Simulation summary

## BaCdB2O5 [C2, #5]
r2SCAN results
hole effective mass (harmonic mean over directions): 2.587 m_e

## NaSr2LaTe4 [P2/m, #10]
r2SCAN results
lowest ω_opt(Γ) (< 0 if imaginary): 48.42 cm-1

## Ba2Zn2SiPb [P-6m2, #187]
HSE06 results
lowest ω_opt(Γ) (< 0 if imaginary): 50.50 cm-1

## ZrMoS2Te2 [P-6m2, #187]
r2SCAN results
remark: doubtful: it includes the strain energy of another functional's geometry
E_f: -0.96 eV atom⁻¹

## Zr3RhAl3Ge2 [P-62m, #189]
PBEsol results
elastic modulus C33: 222.3 GPa
elastic modulus C44: 88.36 GPa
Poisson's ratio (Voigt–Reuss–Hill average): 0.315
polycrystalline longitudinal sound velocity: 5.764 km s⁻¹
transverse elastic wave velocity in the polycrystal: 2.995 km s⁻¹
Debye temperature Θ_D from the average sound velocity: 388.3 K

## Ni2Cu2Al [I4/mmm], +2% biaxial strain in the (001) plane
HSE06 results
remark: doubtful: it relaxed to a cell whose proportions differ from the given one's by over 8%
theoretical electronic band gap: 0.00 eV

## Mg3ZnGe2O8 [P-3m1], on the lattice of Mg3ZnSi2O8
HSE06 results
theoretical min. direct gap: 5.394 eV

## PdInSb [P3m1, #156]
SevenNet-l3i5 (machine-learned potential) results
remark: doubtful: it relaxed to a cell whose proportions differ from the given one's by over 8%
lowest ω_opt(Γ) (< 0 if imaginary): 88.76 cm-1

## sodium selenate (Na2SeO4) [I-42m, #121]
PBEsol results
static dielectric constant: 4.3

## SO3 [P21/c], +1.5% shear strain between [001] and [010]
r2SCAN+D3(BJ) results
⟨d_NN⟩: 1.463 Å
shortest O–neighbor distance in the first coordination shell: 1.407 Å
maximum first-shell bond length around oxygen: 1.631 Å

## HfNbF6 [Fm-3m, #225]
LDA results
remark: doubtful: a missing or small moment may come from starting with too little spin, or none
average volume per atom: 17.0 Å3/atom

## WSeTe [C2/m], -3% biaxial strain in the (100) plane, other dimensions held
rVV10 results
lowest ω_opt(Γ) (< 0 if imaginary): 96.56 cm-1